Computed values

Compound  Space group  Functional  Volume [Å^3/atom]
CoTh5Se4  I4/m  r2SCAN meta-GGA  26.2